Relaxed structures from a DFT study of the fcc Cu(111) / 15.1 O atoms per nm² / fcc Cu(111) junction

They can include metastable forms and reference structures, such as a clean host or a free molecule. Learned potentials proposed many of the starting structures, and made any amorphous part.

The stack (Cu120O10), relaxed in r2SCAN under constraints:
130
Lattice="8.7589 0 0 -4.3794 7.5854 0 0 0 33" pbc="T T F"
Cu 2.92 0 6.5
Cu 7.299 0 6.5
Cu 0.73 1.264 6.5
Cu 5.109 1.264 6.5
Cu -1.46 2.528 6.5
Cu 2.92 2.528 6.5
Cu 0.73 3.793 6.5
Cu 5.109 3.793 6.5
Cu -1.46 5.057 6.5
Cu 2.92 5.057 6.5
Cu -3.65 6.321 6.5
Cu 0.73 6.321 6.5
Cu 1.46 0 8.564
Cu 5.839 0 8.564
Cu -0.73 1.264 8.564
Cu 3.65 1.264 8.564
Cu 1.46 2.528 8.564
Cu 5.839 2.528 8.564
Cu -0.73 3.793 8.564
Cu 3.65 3.793 8.564
Cu -2.92 5.057 8.564
Cu 1.46 5.057 8.564
Cu -0.73 6.321 8.564
Cu 3.65 6.321 8.564
Cu 0.027 0.007 10.635
Cu 4.392 0.01 10.614
Cu 6.572 1.244 10.635
Cu 2.174 1.305 10.601
Cu -0.008 2.542 10.636
Cu 4.371 2.516 10.636
Cu 2.193 3.814 10.635
Cu 6.553 3.753 10.601
Cu 0.013 5.048 10.614
Cu 4.407 5.051 10.635
Cu -2.192 6.322 10.614
Cu 2.244 6.322 10.6
Cu 2.822 0.202 12.625
Cu -1.559 4.857 12.623
Cu 0.965 6.323 12.62
Cu 7.356 0.014 12.722
Cu 0.708 1.297 12.721
Cu 5.126 1.278 12.732
Cu 7.299 2.479 12.723
Cu 2.919 2.58 12.723
Cu 0.747 3.782 12.732
Cu 5.086 3.762 12.721
Cu 2.977 5.046 12.722
Cu -3.651 6.323 12.731
O -0.721 6.321 13.427
Cu 5.868 0.087 14.829
Cu -0.721 1.266 14.773
Cu 3.715 1.326 14.834
Cu 1.456 2.549 14.81
Cu 5.836 2.513 14.811
Cu -0.665 3.735 14.834
Cu 3.658 3.795 14.773
Cu 1.489 4.976 14.829
Cu 5.766 5.083 14.83
Cu 3.676 6.324 14.816
Cu -2.992 7.565 14.831
Cu -0.721 6.324 15.205
O 2.206 1.247 16.01
O -2.174 3.816 16.01
O 2.164 6.324 16.007
O 5.106 1.261 16.349
O 0.727 3.803 16.349
O -3.64 6.325 16.344
O -0.724 1.265 16.678
O 3.655 3.799 16.678
O -0.727 6.325 16.98
Cu 2.194 1.256 17.919
Cu 6.538 1.289 17.868
Cu 4.414 2.513 17.872
Cu 0.034 2.552 17.872
Cu -2.185 3.809 17.919
Cu 2.159 3.776 17.868
Cu 4.377 5.103 17.873
Cu 2.174 6.325 17.917
Cu 4.377 7.547 17.873
Cu 4.437 0.11 17.99
Cu 0.058 4.955 17.99
Cu -2.306 6.325 17.991
Cu 7.285 0.009 19.946
Cu 0.728 1.254 19.947
Cu -1.451 2.539 19.947
Cu 2.929 2.525 19.947
Cu 5.107 3.81 19.947
Cu 2.905 5.055 19.946
Cu 2.914 0.011 19.994
Cu 5.125 1.3 19.973
Cu 0.746 3.764 19.973
Cu -1.465 5.054 19.994
Cu 0.733 6.325 19.993
Cu 5.07 6.325 19.973
Cu 5.847 0.012 22.032
Cu -0.722 1.268 22.015
Cu 3.664 1.272 22.033
Cu 1.473 2.523 22.027
Cu 5.852 2.541 22.027
Cu -0.715 3.792 22.032
Cu 3.657 3.797 22.015
Cu -2.92 5.065 22.032
Cu 1.467 5.052 22.032
Cu -0.722 6.325 22.037
Cu 3.646 6.325 22.027
Cu -2.92 7.584 22.032
Cu 0.018 0.003 24.086
Cu 4.397 0.003 24.086
Cu 2.208 1.268 24.086
Cu 6.587 1.268 24.086
Cu 0.018 2.532 24.086
Cu 4.397 2.532 24.086
Cu -2.172 3.796 24.086
Cu 2.208 3.796 24.086
Cu 0.018 5.06 24.086
Cu 4.397 5.06 24.086
Cu -2.172 6.325 24.086
Cu 2.208 6.325 24.086
Cu 2.938 0.003 26.151
Cu 7.317 0.003 26.151
Cu 0.748 1.268 26.151
Cu 5.127 1.268 26.151
Cu -1.442 2.532 26.151
Cu 2.938 2.532 26.151
Cu 0.748 3.796 26.151
Cu 5.127 3.796 26.151
Cu -1.442 5.06 26.151
Cu 2.938 5.06 26.151
Cu -3.632 6.325 26.151
Cu 0.748 6.325 26.151

The stack (Cu119O10), relaxed in r2SCAN under constraints:
129
Lattice="8.7589 0 0 -4.3794 7.5854 0 0 0 33" pbc="T T F"
Cu 2.92 0 6.5
Cu 7.299 0 6.5
Cu 0.73 1.264 6.5
Cu 5.109 1.264 6.5
Cu -1.46 2.528 6.5
Cu 2.92 2.528 6.5
Cu 0.73 3.793 6.5
Cu 5.109 3.793 6.5
Cu -1.46 5.057 6.5
Cu 2.92 5.057 6.5
Cu -3.65 6.321 6.5
Cu 0.73 6.321 6.5
Cu 1.46 0 8.564
Cu 5.839 0 8.564
Cu -0.73 1.264 8.564
Cu 3.65 1.264 8.564
Cu 1.46 2.528 8.564
Cu 5.839 2.528 8.564
Cu -0.73 3.793 8.564
Cu 3.65 3.793 8.564
Cu -2.92 5.057 8.564
Cu 1.46 5.057 8.564
Cu -0.73 6.321 8.564
Cu 3.65 6.321 8.564
Cu 4.383 0.001 10.621
Cu 2.206 1.264 10.62
Cu 6.572 1.272 10.621
Cu 0.003 2.541 10.616
Cu 4.388 2.529 10.607
Cu -2.184 3.795 10.609
Cu 2.198 3.799 10.621
Cu 0.002 5.063 10.61
Cu 4.378 5.052 10.629
Cu -2.177 6.326 10.626
Cu 2.191 6.313 10.633
Cu -4.374 7.582 10.62
Cu 0.771 1.317 12.624
Cu 2.872 7.581 12.645
Cu 5.113 1.269 12.689
Cu 2.95 2.531 12.676
Cu -1.463 2.553 12.679
Cu 0.734 3.815 12.681
Cu 5.119 3.774 12.687
Cu 2.936 5.05 12.73
Cu -1.44 5.051 12.691
Cu -3.622 6.279 12.657
Cu 0.735 6.317 12.698
Cu -1.441 7.577 12.709
O -0.196 0.347 14.112
Cu 1.518 2.565 14.666
Cu 5.834 5.051 14.689
Cu 1.446 7.579 14.734
Cu 3.692 1.259 14.764
Cu 5.858 2.493 14.761
Cu 3.7 3.75 14.769
Cu -0.728 3.755 14.76
Cu 1.441 5.035 14.775
Cu -0.703 6.251 14.77
Cu 1.47 0.022 14.877
Cu 3.629 6.422 15.019
O 7.341 2.394 15.94
O 2.959 5.05 16.016
O -1.476 7.534 16.013
O 4.383 2.47 16.231
O -0.002 5 16.241
Cu 0.002 1.273 16.492
O 1.472 2.51 16.563
O 5.864 4.871 16.589
O 1.45 7.527 16.646
Cu 5.14 6.249 17.529
Cu 5.005 1.248 17.812
Cu 2.877 2.453 17.826
Cu 0.675 3.741 17.812
Cu 4.989 3.683 17.83
Cu -1.422 4.999 17.838
Cu 0.666 6.213 17.821
Cu 2.884 7.54 17.836
Cu 7.177 2.538 17.884
Cu 2.879 5.011 17.917
Cu -1.505 7.541 17.915
O 0.373 0.331 18.151
Cu 2.135 1.228 19.933
Cu 6.481 1.237 19.923
Cu -0.081 2.511 19.917
Cu 4.301 2.478 19.876
Cu 2.12 3.735 19.892
Cu 6.493 3.748 19.903
Cu -0.05 4.999 19.877
Cu 4.326 5.01 19.904
Cu -2.235 6.255 19.919
Cu 2.119 6.269 19.927
Cu -0.059 7.534 19.899
Cu 4.303 7.536 20.017
Cu 3.581 1.224 21.973
Cu 7.948 1.231 21.988
Cu 1.379 2.486 21.966
Cu 5.751 2.49 21.976
Cu 3.57 3.747 21.968
Cu -0.81 3.757 21.978
Cu 1.38 5.009 21.975
Cu 5.762 5.013 21.968
Cu -0.795 6.271 21.97
Cu 3.574 6.275 21.987
Cu -2.983 7.539 21.986
Cu 1.382 7.543 21.972
Cu 0.641 1.224 24.031
Cu 5.021 1.224 24.031
Cu 2.831 2.488 24.031
Cu 7.21 2.488 24.031
Cu 0.641 3.752 24.031
Cu 5.021 3.752 24.031
Cu -1.549 5.016 24.031
Cu 2.831 5.016 24.031
Cu 0.641 6.281 24.031
Cu 5.021 6.281 24.031
Cu -1.549 7.545 24.031
Cu 2.831 7.545 24.031
Cu 2.101 1.224 26.095
Cu 6.48 1.224 26.095
Cu -0.089 2.488 26.095
Cu 4.291 2.488 26.095
Cu 2.101 3.752 26.095
Cu 6.48 3.752 26.095
Cu -0.089 5.016 26.095
Cu 4.291 5.016 26.095
Cu -2.279 6.281 26.095
Cu 2.101 6.281 26.095
Cu -0.089 7.545 26.095
Cu 4.291 7.545 26.095

The stack (Cu120O10), relaxed in r2SCAN under constraints:
130
Lattice="8.7589 0 0 -4.3794 7.5854 0 0 0 33" pbc="T T F"
Cu 2.92 0 6.5
Cu 7.299 0 6.5
Cu 0.73 1.264 6.5
Cu 5.109 1.264 6.5
Cu -1.46 2.528 6.5
Cu 2.92 2.528 6.5
Cu 0.73 3.793 6.5
Cu 5.109 3.793 6.5
Cu -1.46 5.057 6.5
Cu 2.92 5.057 6.5
Cu -3.65 6.321 6.5
Cu 0.73 6.321 6.5
Cu 1.46 0 8.564
Cu 5.839 0 8.564
Cu -0.73 1.264 8.564
Cu 3.65 1.264 8.564
Cu 1.46 2.528 8.564
Cu 5.839 2.528 8.564
Cu -0.73 3.793 8.564
Cu 3.65 3.793 8.564
Cu -2.92 5.057 8.564
Cu 1.46 5.057 8.564
Cu -0.73 6.321 8.564
Cu 3.65 6.321 8.564
Cu 0.003 0.009 10.627
Cu 2.196 1.276 10.627
Cu 6.576 1.252 10.627
Cu 0.009 2.531 10.617
Cu 4.382 2.519 10.627
Cu -2.181 3.79 10.609
Cu 2.213 3.79 10.626
Cu 0.014 5.057 10.609
Cu 4.393 5.057 10.617
Cu -2.181 6.324 10.609
Cu 2.213 6.324 10.626
Cu 0.009 7.582 10.617
Cu -1.44 5.057 12.645
Cu 2.935 0.015 12.664
Cu 5.117 1.244 12.694
Cu 0.738 1.284 12.694
Cu -1.445 2.513 12.664
Cu 2.94 2.529 12.732
Cu 0.765 3.79 12.664
Cu 5.12 3.781 12.666
Cu 2.964 5.057 12.693
Cu -3.639 6.333 12.666
Cu 0.765 6.323 12.664
Cu 2.94 7.585 12.732
Cu 1.47 0.017 14.673
Cu 5.849 2.511 14.673
Cu -0.716 3.801 14.657
Cu -2.892 5.057 14.663
Cu 1.5 5.057 14.67
Cu -0.716 6.313 14.657
Cu 8.019 1.232 14.798
Cu 3.639 1.296 14.798
Cu 1.518 2.54 14.8
Cu 3.657 3.752 14.799
Cu 3.657 6.362 14.799
Cu 1.517 7.574 14.8
O -0.007 2.568 15.974
O -1.436 5.057 15.999
O 4.443 5.057 15.976
O -0.007 7.546 15.974
O 7.317 0 16.312
O 2.938 2.528 16.312
O 1.4 0.135 16.573
O 5.78 2.394 16.573
O 1.639 5.057 16.57
Cu 6.539 3.711 17.545
Cu 0.115 5.057 17.535
Cu -2.22 6.404 17.545
Cu 4.4 0.011 17.888
Cu 8.721 0.01 17.869
Cu 6.604 1.207 17.866
Cu 2.225 1.322 17.866
Cu 0.021 2.518 17.888
Cu 4.341 2.519 17.869
Cu 2.244 3.75 17.87
Cu 4.383 5.057 17.89
Cu 2.244 6.365 17.87
O -1.437 5.057 18.491
Cu 7.314 0 19.932
Cu 5.116 1.249 19.941
Cu 0.737 1.28 19.941
Cu 2.935 2.529 19.931
Cu 2.951 5.057 19.945
Cu 2.922 0.025 19.957
Cu 7.302 2.504 19.957
Cu 0.771 3.791 19.961
Cu 5.11 3.77 19.962
Cu -3.649 6.345 19.962
Cu 0.771 6.323 19.961
Cu -1.451 5.057 20.327
Cu -0.003 0.017 22.036
Cu 6.565 1.248 22.035
Cu 2.185 1.281 22.035
Cu -0.003 2.542 22.026
Cu 4.376 2.512 22.036
Cu 2.215 3.794 22.036
Cu 4.403 5.058 22.028
Cu 2.215 6.321 22.036
Cu -0.003 7.573 22.027
Cu 6.547 3.743 22.107
Cu 0.063 5.058 22.107
Cu -2.211 6.372 22.107
Cu 1.456 0.001 24.109
Cu 5.835 0.001 24.109
Cu 3.646 1.265 24.109
Cu 8.025 1.265 24.109
Cu 1.456 2.529 24.109
Cu 5.835 2.529 24.109
Cu -0.734 3.793 24.109
Cu 3.646 3.793 24.109
Cu 1.456 5.058 24.109
Cu 5.835 5.058 24.109
Cu -0.734 6.322 24.109
Cu 3.646 6.322 24.109
Cu 2.916 0.001 26.173
Cu 7.295 0.001 26.173
Cu 0.726 1.265 26.173
Cu 5.105 1.265 26.173
Cu 2.916 2.529 26.173
Cu 7.295 2.529 26.173
Cu 0.726 3.793 26.173
Cu 5.105 3.793 26.173
Cu -1.464 5.058 26.173
Cu 2.916 5.058 26.173
Cu 0.726 6.322 26.173
Cu 5.105 6.322 26.173

The stack (Cu118O10), relaxed in r2SCAN under constraints:
128
Lattice="8.7589 0 0 -4.3794 7.5854 0 0 0 33" pbc="T T F"
Cu 2.92 0 6.5
Cu 7.299 0 6.5
Cu 0.73 1.264 6.5
Cu 5.109 1.264 6.5
Cu -1.46 2.528 6.5
Cu 2.92 2.528 6.5
Cu 0.73 3.793 6.5
Cu 5.109 3.793 6.5
Cu -1.46 5.057 6.5
Cu 2.92 5.057 6.5
Cu -3.65 6.321 6.5
Cu 0.73 6.321 6.5
Cu 1.46 0 8.564
Cu 5.839 0 8.564
Cu -0.73 1.264 8.564
Cu 3.65 1.264 8.564
Cu 1.46 2.528 8.564
Cu 5.839 2.528 8.564
Cu -0.73 3.793 8.564
Cu 3.65 3.793 8.564
Cu -2.92 5.057 8.564
Cu 1.46 5.057 8.564
Cu -0.73 6.321 8.564
Cu 3.65 6.321 8.564
Cu 0.015 0.005 10.604
Cu 2.198 1.271 10.638
Cu 6.583 1.262 10.616
Cu 0.014 2.539 10.627
Cu 4.379 2.53 10.635
Cu 6.566 3.788 10.604
Cu 0.005 5.039 10.61
Cu 4.372 5.056 10.628
Cu -2.186 6.315 10.618
Cu 2.212 6.314 10.611
Cu 0.008 7.583 10.61
Cu 2.2 3.787 10.66
Cu 7.351 0.006 12.645
Cu -1.479 5.023 12.645
Cu 0.751 6.3 12.59
Cu 0.719 1.291 12.694
Cu 5.17 1.306 12.67
Cu -1.448 2.534 12.681
Cu 0.716 3.781 12.744
Cu 5.106 3.824 12.696
Cu 2.949 5.072 12.745
Cu -3.647 6.322 12.682
Cu -1.509 7.561 12.672
Cu 2.932 2.526 12.762
O 4.393 0 13.914
O 1.428 5.117 14.1
Cu 1.424 0.055 14.682
Cu 5.822 2.592 14.682
Cu 7.854 1.209 14.758
Cu 1.317 2.499 14.805
Cu -0.773 3.73 14.78
Cu 3.759 3.906 14.805
Cu -2.775 5.187 14.761
Cu 3.736 6.332 14.782
Cu 3.646 1.284 15.01
Cu 0.723 6.342 15.489
O -1.118 5.344 15.755
O 2.513 7.44 15.757
O 2.847 2.663 15.952
O 0.026 2.761 16.4
O 4.176 5.155 16.401
O 1.362 0.107 16.542
O 5.799 2.669 16.542
O 4.331 0.099 16.652
Cu 7.189 0.091 17.684
Cu -1.478 5.201 17.683
Cu 0.63 1.399 17.796
Cu -1.488 2.667 17.788
Cu 5.048 3.948 17.798
Cu 0.692 3.961 17.8
Cu 2.797 5.176 17.797
Cu 5.011 6.417 17.792
Cu 2.811 0.111 17.874
Cu 5.075 1.417 17.877
Cu 2.844 2.663 17.864
Cu 0.678 6.416 17.97
Cu 7.939 1.392 19.826
Cu -0.808 3.938 19.834
Cu -2.987 5.199 19.829
Cu 3.561 6.462 19.832
Cu 1.358 0.131 19.863
Cu 5.784 0.145 19.906
Cu 3.58 1.386 19.892
Cu 1.38 2.645 19.866
Cu 5.776 2.681 19.864
Cu 3.587 3.92 19.865
Cu 1.4 5.159 19.882
Cu -0.829 6.44 19.904
Cu 4.314 0.125 21.943
Cu 8.681 0.132 21.921
Cu 2.116 1.388 21.933
Cu 6.503 1.404 21.935
Cu -0.072 2.659 21.913
Cu 4.32 2.661 21.933
Cu -2.255 3.931 21.922
Cu 2.126 3.914 21.933
Cu -0.064 5.18 21.932
Cu 4.313 5.192 21.913
Cu 2.126 6.443 21.932
Cu -2.267 6.456 21.935
Cu 2.861 0.129 23.986
Cu 7.241 0.129 23.986
Cu 0.671 1.393 23.986
Cu 5.051 1.393 23.986
Cu -1.518 2.657 23.986
Cu 2.861 2.657 23.986
Cu 0.671 3.921 23.986
Cu 5.051 3.921 23.986
Cu -1.518 5.186 23.986
Cu 2.861 5.186 23.986
Cu -3.708 6.45 23.986
Cu 0.671 6.45 23.986
Cu 1.401 0.129 26.05
Cu 5.781 0.129 26.05
Cu -0.788 1.393 26.05
Cu 3.591 1.393 26.05
Cu 1.401 2.657 26.05
Cu 5.781 2.657 26.05
Cu -0.788 3.921 26.05
Cu 3.591 3.921 26.05
Cu -2.978 5.186 26.05
Cu 1.401 5.186 26.05
Cu -0.788 6.45 26.05
Cu 3.591 6.45 26.05

The stack (Cu120O10), relaxed in r2SCAN under constraints:
130
Lattice="8.7589 0 0 -4.3794 7.5854 0 0 0 33" pbc="T T F"
Cu 2.92 0 6.5
Cu 7.299 0 6.5
Cu 0.73 1.264 6.5
Cu 5.109 1.264 6.5
Cu -1.46 2.528 6.5
Cu 2.92 2.528 6.5
Cu 0.73 3.793 6.5
Cu 5.109 3.793 6.5
Cu -1.46 5.057 6.5
Cu 2.92 5.057 6.5
Cu -3.65 6.321 6.5
Cu 0.73 6.321 6.5
Cu 1.46 0 8.564
Cu 5.839 0 8.564
Cu -0.73 1.264 8.564
Cu 3.65 1.264 8.564
Cu 1.46 2.528 8.564
Cu 5.839 2.528 8.564
Cu -0.73 3.793 8.564
Cu 3.65 3.793 8.564
Cu -2.92 5.057 8.564
Cu 1.46 5.057 8.564
Cu -0.73 6.321 8.564
Cu 3.65 6.321 8.564
Cu 4.395 0.004 10.619
Cu 2.2 1.264 10.617
Cu 6.585 1.264 10.623
Cu 0.011 2.535 10.62
Cu 4.395 2.525 10.619
Cu -2.179 3.793 10.63
Cu 2.195 3.796 10.619
Cu 0.008 5.061 10.623
Cu 4.387 5.053 10.623
Cu -2.185 6.319 10.619
Cu 2.2 6.322 10.63
Cu -4.368 7.579 10.62
Cu 0.747 1.264 12.667
Cu 5.152 1.265 12.684
Cu -1.433 2.532 12.696
Cu 2.941 2.533 12.666
Cu 0.74 3.812 12.685
Cu 5.13 3.785 12.695
Cu -1.447 5.061 12.695
Cu 2.933 5.053 12.695
Cu 0.751 6.33 12.695
Cu 5.119 6.302 12.685
Cu -1.438 7.581 12.666
Cu 2.947 7.583 12.696
Cu -0.702 1.265 14.721
Cu 3.759 1.265 14.687
Cu 1.433 2.612 14.691
Cu 3.666 3.786 14.719
Cu -0.714 6.329 14.719
Cu -2.946 7.503 14.691
Cu 5.851 0.042 14.765
Cu 5.851 2.487 14.765
Cu -0.675 3.807 14.767
Cu 1.448 5.031 14.766
Cu -2.931 5.084 14.766
Cu 3.704 6.308 14.767
O 2.207 1.265 15.764
O -2.174 3.791 15.955
O 2.206 6.324 15.955
O 5.123 1.265 16.298
O 0.756 3.788 16.293
O -3.624 6.327 16.293
O -0.691 1.265 16.627
O 3.664 3.783 16.624
O -0.715 6.332 16.624
Cu 2.211 1.265 17.554
Cu 4.477 0.021 17.799
Cu 6.565 1.265 17.824
Cu 4.477 2.509 17.799
Cu 0.004 2.606 17.803
Cu 2.156 3.852 17.798
Cu 0.035 5.036 17.827
Cu 4.414 5.08 17.827
Cu -2.224 6.265 17.798
Cu 4.383 7.51 17.803
Cu -2.168 3.793 17.856
Cu 2.212 6.324 17.856
O 2.228 1.266 19.359
Cu 5.132 1.266 19.904
Cu 7.254 2.545 19.918
Cu 0.752 3.799 19.904
Cu 5.187 3.844 19.918
Cu -1.415 4.98 19.918
Cu 2.964 5.137 19.918
Cu -3.627 6.318 19.904
Cu 0.807 6.273 19.918
Cu 2.874 7.572 19.918
Cu 0.463 1.266 19.963
Cu 3.089 2.803 19.959
Cu -1.29 7.314 19.959
Cu 4.416 0.005 22.018
Cu 2.203 1.266 22.026
Cu 6.595 1.266 22.006
Cu 4.416 2.527 22.018
Cu 0.005 2.552 22.017
Cu -2.175 3.793 22.025
Cu 2.191 3.813 22.018
Cu 4.388 5.047 22.005
Cu 0.008 5.071 22.005
Cu -2.188 6.304 22.018
Cu 2.204 6.324 22.025
Cu 4.385 7.566 22.017
Cu 1.465 0.002 24.072
Cu 5.845 0.002 24.072
Cu -0.725 1.266 24.072
Cu 3.655 1.266 24.072
Cu 1.465 2.53 24.072
Cu 5.845 2.53 24.072
Cu -0.725 3.795 24.072
Cu 3.655 3.795 24.072
Cu -2.914 5.059 24.072
Cu 1.465 5.059 24.072
Cu -0.725 6.323 24.072
Cu 3.655 6.323 24.072
Cu 2.925 0.002 26.136
Cu 7.304 0.002 26.136
Cu 0.735 1.266 26.136
Cu 5.115 1.266 26.136
Cu -1.455 2.53 26.136
Cu 2.925 2.53 26.136
Cu 0.735 3.795 26.136
Cu 5.115 3.795 26.136
Cu -1.455 5.059 26.136
Cu 2.925 5.059 26.136
Cu -3.644 6.323 26.136
Cu 0.735 6.323 26.136

The stack (Cu120O10), relaxed in r2SCAN under constraints:
130
Lattice="8.7589 0 0 -4.3794 7.5854 0 0 0 33" pbc="T T F"
Cu 2.92 0 6.5
Cu 7.299 0 6.5
Cu 0.73 1.264 6.5
Cu 5.109 1.264 6.5
Cu -1.46 2.528 6.5
Cu 2.92 2.528 6.5
Cu 0.73 3.793 6.5
Cu 5.109 3.793 6.5
Cu -1.46 5.057 6.5
Cu 2.92 5.057 6.5
Cu -3.65 6.321 6.5
Cu 0.73 6.321 6.5
Cu 1.46 0 8.564
Cu 5.839 0 8.564
Cu -0.73 1.264 8.564
Cu 3.65 1.264 8.564
Cu 1.46 2.528 8.564
Cu 5.839 2.528 8.564
Cu -0.73 3.793 8.564
Cu 3.65 3.793 8.564
Cu -2.92 5.057 8.564
Cu 1.46 5.057 8.564
Cu -0.73 6.321 8.564
Cu 3.65 6.321 8.564
Cu 0.011 -0.001 10.622
Cu 4.387 0.002 10.62
Cu 2.2 1.269 10.622
Cu 6.581 1.261 10.622
Cu 0.008 2.528 10.625
Cu 4.384 2.53 10.622
Cu -2.181 3.791 10.622
Cu 2.198 3.793 10.622
Cu 0.005 5.056 10.619
Cu 4.389 5.057 10.625
Cu -2.18 6.317 10.622
Cu 2.202 6.325 10.62
Cu 2.937 0.003 12.678
Cu 7.329 0.001 12.689
Cu 0.75 1.266 12.689
Cu 5.124 1.267 12.677
Cu -1.44 2.524 12.688
Cu 2.933 2.535 12.692
Cu 0.742 3.795 12.685
Cu 5.123 3.792 12.688
Cu -1.45 5.047 12.689
Cu 2.938 5.063 12.685
Cu -3.63 6.318 12.69
Cu 0.746 6.321 12.67
Cu 5.92 0.003 14.713
Cu 3.633 1.32 14.745
Cu 1.51 2.543 14.746
Cu 5.856 2.523 14.704
Cu 3.633 3.767 14.744
Cu 1.469 5.068 14.703
Cu -0.751 6.26 14.713
Cu -2.9 7.582 14.708
Cu 8.033 1.226 14.76
Cu -0.742 3.824 14.756
Cu -2.87 5.047 14.764
Cu 3.651 6.363 14.756
O 0.023 7.566 15.844
O 0.015 2.532 15.949
O 4.383 5.058 15.947
O 2.921 2.557 16.251
O -1.447 5.048 16.268
O 2.942 7.583 16.27
O 5.883 2.496 16.603
O 1.454 5.09 16.6
O -2.89 7.544 16.608
Cu 1.986 1.436 17.694
Cu 4.358 2.779 17.701
Cu 0.113 7.405 17.708
Cu 8.742 0.012 17.803
Cu 6.632 1.214 17.809
Cu -2.178 3.823 17.807
Cu 2.187 3.825 17.834
Cu -0.043 5.01 17.8
Cu -2.165 6.244 17.81
Cu 2.268 6.348 17.801
Cu -0.067 2.562 17.86
Cu 4.396 5.131 17.859
O 3.682 1.19 18.735
Cu 0.714 1.267 19.898
Cu -1.454 2.532 19.905
Cu 2.885 2.607 19.933
Cu 0.723 3.786 19.901
Cu 5.123 3.815 19.898
Cu -1.448 5.035 19.877
Cu 2.935 5.068 19.902
Cu -3.647 6.323 19.903
Cu 0.756 6.286 19.89
Cu 2.94 7.572 19.878
Cu 5.21 1.264 19.983
Cu -1.5 7.494 19.991
Cu -0.722 1.258 21.975
Cu 3.659 1.266 21.996
Cu 1.466 2.523 21.98
Cu 5.86 2.538 21.986
Cu -0.717 3.789 21.979
Cu 3.666 3.795 21.981
Cu 1.476 5.049 21.976
Cu -2.902 5.056 21.975
Cu -0.711 6.301 21.985
Cu 3.662 6.319 21.979
Cu -2.923 7.582 21.988
Cu 1.481 7.568 21.981
Cu 2.211 1.259 24.039
Cu 6.59 1.259 24.039
Cu 0.021 2.523 24.039
Cu 4.4 2.523 24.039
Cu -2.169 3.787 24.039
Cu 2.211 3.787 24.039
Cu 0.021 5.051 24.039
Cu 4.4 5.051 24.039
Cu -2.169 6.316 24.039
Cu 2.211 6.316 24.039
Cu -4.359 7.58 24.039
Cu 0.021 7.58 24.039
Cu 0.751 1.259 26.104
Cu 5.13 1.259 26.104
Cu -1.439 2.523 26.104
Cu 2.94 2.523 26.104
Cu 0.751 3.787 26.104
Cu 5.13 3.787 26.104
Cu -1.439 5.051 26.104
Cu 2.94 5.051 26.104
Cu -3.629 6.316 26.104
Cu 0.751 6.316 26.104
Cu -1.439 7.58 26.104
Cu 2.94 7.58 26.104

The stack (Cu117O10), relaxed in r2SCAN under constraints:
127
Lattice="8.7589 0 0 -4.3794 7.5854 0 0 0 33" pbc="T T F"
Cu 2.92 0 6.5
Cu 7.299 0 6.5
Cu 0.73 1.264 6.5
Cu 5.109 1.264 6.5
Cu -1.46 2.528 6.5
Cu 2.92 2.528 6.5
Cu 0.73 3.793 6.5
Cu 5.109 3.793 6.5
Cu -1.46 5.057 6.5
Cu 2.92 5.057 6.5
Cu -3.65 6.321 6.5
Cu 0.73 6.321 6.5
Cu 1.46 0 8.564
Cu 5.839 0 8.564
Cu -0.73 1.264 8.564
Cu 3.65 1.264 8.564
Cu 1.46 2.528 8.564
Cu 5.839 2.528 8.564
Cu -0.73 3.793 8.564
Cu 3.65 3.793 8.564
Cu -2.92 5.057 8.564
Cu 1.46 5.057 8.564
Cu -0.73 6.321 8.564
Cu 3.65 6.321 8.564
Cu 2.203 1.27 10.616
Cu 6.579 1.252 10.618
Cu 0.007 2.531 10.616
Cu 4.394 2.523 10.625
Cu -2.184 3.794 10.617
Cu 2.207 3.791 10.619
Cu 0.005 5.06 10.618
Cu 4.388 5.053 10.641
Cu -2.185 6.322 10.619
Cu 2.2 6.313 10.626
Cu -4.375 7.582 10.617
Cu 0.011 7.58 10.631
Cu 2.934 0.01 12.674
Cu 0.746 1.268 12.665
Cu 5.131 1.253 12.708
Cu 2.952 2.536 12.688
Cu 7.3 2.508 12.658
Cu 0.766 3.802 12.661
Cu 5.128 3.777 12.701
Cu -1.453 5.064 12.673
Cu 2.931 5.054 12.73
Cu -3.642 6.326 12.692
Cu 0.754 6.309 12.698
Cu 2.932 7.554 12.692
Cu -0.732 3.823 14.633
Cu 8.02 1.179 14.67
Cu 3.651 1.326 14.741
Cu 1.511 2.538 14.692
Cu -2.842 5.045 14.74
Cu -0.758 6.266 14.723
Cu -2.889 7.569 14.706
Cu 5.865 2.533 14.771
Cu 3.656 3.804 14.77
Cu 1.424 5.063 14.821
Cu 3.671 6.308 14.806
Cu 1.506 7.577 14.764
O -0.054 2.505 15.918
O -0.054 7.548 15.943
O 4.561 5.024 16.081
O 2.858 2.599 16.193
O 2.952 7.569 16.266
O 1.497 0.12 16.61
O 5.904 2.522 16.71
O 1.133 5.139 16.726
Cu -1.098 3.385 17.185
Cu -2.411 6.137 17.398
Cu 4.487 3.453 17.477
Cu 2.826 6.09 17.506
Cu 0.19 1.097 17.648
Cu 2.895 1.186 17.612
Cu 1.338 3.384 17.592
Cu 0.196 6.674 17.647
Cu 6.37 0.924 17.744
O -1.76 4.687 18.33
O 3.139 4.401 18.457
Cu -0.584 2.95 19.641
Cu 3.773 0.474 19.723
Cu 1.537 1.785 19.681
Cu -0.638 5.593 19.731
Cu -2.856 6.941 19.747
Cu 1.544 6.876 19.721
Cu 8.032 0.509 19.769
Cu 3.721 2.928 19.772
Cu 1.518 4.346 19.822
Cu 5.859 4.291 19.825
Cu 3.787 5.656 19.822
Cu 5.893 1.808 19.865
Cu 2.287 0.532 21.804
Cu 0.087 1.783 21.803
Cu 4.451 1.772 21.848
Cu 2.263 3.038 21.825
Cu 6.671 3.049 21.829
Cu 0.069 4.298 21.795
Cu 4.462 4.291 21.825
Cu -2.114 5.59 21.813
Cu 2.274 5.58 21.839
Cu 0.088 6.813 21.799
Cu 4.476 6.845 21.824
Cu 6.652 0.507 21.852
Cu 0.824 0.51 23.879
Cu 5.204 0.51 23.879
Cu 3.014 1.774 23.879
Cu 7.393 1.774 23.879
Cu 0.824 3.038 23.879
Cu 5.204 3.038 23.879
Cu -1.365 4.303 23.879
Cu 3.014 4.303 23.879
Cu 0.824 5.567 23.879
Cu 5.204 5.567 23.879
Cu -1.365 6.831 23.879
Cu 3.014 6.831 23.879
Cu 3.744 0.51 25.943
Cu 8.123 0.51 25.943
Cu 1.554 1.774 25.943
Cu 5.934 1.774 25.943
Cu -0.636 3.038 25.943
Cu 3.744 3.038 25.943
Cu 1.554 4.303 25.943
Cu 5.934 4.303 25.943
Cu -0.636 5.567 25.943
Cu 3.744 5.567 25.943
Cu -2.825 6.831 25.943
Cu 1.554 6.831 25.943
